Computed values

[PET-OMat-S (machine-learned potential)] NiAgRu2 (I4/mmm): G_Hill = 60.04 GPa, polycrystalline Young's modulus (Hill) = 164.2 GPa, C11 = 278.8 GPa, C12 = 187.4 GPa, C13 = 170.6 GPa, C33 = 248.9 GPa